Calculated properties

Q: What does HSE06 give for hexagonal AlCaAsO (P6_3mc)?
A: The computed band-gap energy is 2.9 eV.

Q: What does HSE06 give for the (100) surface plane of orthorhombic SnSi4C2Ge3 (Imm2) (7.0-Å-thick slab)?
A: The conduction band minimum below the vacuum level is 4.4 eV.

Q: What does r2SCAN give for BaCaMg (I4mm)?
A: The lattice constant a is 4.183 Å and the lattice parameter c is 14.50 Å.

Task: estimate the r2SCAN result for Ni_Pd (4-fold site) in orthorhombic RhPd3Y2Ge4 (C222) (1/9 substitution).
Answer: substitution energy E_sub 0.4 eV

Q: What does PBEsol give for tetragonal CuSc2Mg2 (I4/mmm)?
A: The density of electronic states g(E) within roughly 0.2 eV on either side of the Fermi level is 0.874 states/eV per atom, the Voigt–Reuss–Hill shear modulus is 29.16 GPa, the E_Hill is 74.73 GPa, the elastic constant C11 is 95.25 GPa, the elastic constant C12 is 37.87 GPa and the elastic constant C13 is 49.01 GPa.

Q: What does HSE06 give for Cu_Zn (site 2 of 2) in rhombohedral BiZn2ScO6 (R3) (1/8 substitution)?
A: The computed energy of the lowest unoccupied state relative to the highest occupied state is 2.205 eV, the total spin moment ms of the cell is 1 μ_B and the largest atomic spin magnetic moment is 0.792 μ_B.

Q: What does r2SCAN give for the (100) surface of HfPd5Cu2 (I4/mmm) (6.0 Å film)?
A: The average nearest-neighbour interatomic distance is 2.613 Å, the film thickness measured between the outermost atomic centers is 4.069 Å and the smallest interatomic separation is 2.551 Å.

Task: estimate the r2SCAN+D3(BJ) result for a two-dimensional (2D) nanosheet of monoclinic SnTi2NbS8 (C2) (1 monolayer).
Answer: density of electronic states g(E) within roughly 0.2 eV on either side of the Fermi level 0.358 states/eV per atom

Task: estimate the PBEsol result for the (010) surface plane of monoclinic InCuSrSe3 (P2_1/m) (6.1-Å-thick slab).
Answer: conduction band minimum below the vacuum level 3.6 eV

Task: estimate the PET-OMat-S+D3(BJ) (machine-learned potential) result for Sn substituting for In (site 4 of 4) in ScIn4N5 (Cm) (1 in 12).
Answer: substitution energy E_sub -0.2 eV

Q: What does HSE06 give for the (11-20) surface of MgGa (P-6m2) (9.5 Å film)?
A: The computed band-gap energy is 0.0 eV.

Q: What does MVS give for Sc3Zr3MnAs2 (P31m)?
A: The density of electronic states g(E) within roughly 0.4 eV on either side of the Fermi level is 1.010 states/eV per atom.

Task: estimate the HSE06 result for the (010) surface plane of monoclinic AgPdSr2 (P2_1/m) (4.6-Å-thick slab) (remark: doubtful: it includes the strain energy of another functional's geometry).
Answer: surface energy 0.6 J/m2

Task: estimate the HSE06 result for the (110) surface of FeCu8 (I4/mmm) (10.7 Å film) (remark: not the ground state).
Answer: density of electronic states g(E) within roughly 0.2 eV on either side of the Fermi level 0.241 states/eV per atom, spin polarization near the Fermi level -12.28 % and largest atomic spin magnetic moment 3.378 μ_B

Q: What does LDA give for the (110) surface of WCo2Al (P4/mmm) (7.6 Å film)?
A: The density of electronic states g(E) within roughly 0.2 eV on either side of the Fermi level is 0.968 states/eV per atom.

Task: estimate the SevenNet-l3i5+D3(BJ) (machine-learned potential) result for neutral V_O (site 2 of 4) in tetragonal ordered Ta0.5Nb0.5O2 (I4_1) (supercell size: 24 atoms, reference: pure elements).
Answer: defect formation energy 5.5 eV